Calculated properties

Compound, Symmetry, Functional, Crystal density [g/cm^3], Formation energy ΔEcp relative to the most competing phases [meV per atom], Cohesion energy [eV/atom], Electronic DOS g(EF) [per eV per atom], measured
Ti4P3, I-43d, r2SCAN meta-GGA, 4.64, 39, 5.37, 0.62, density = 4.615 g/cm³ (X-ray)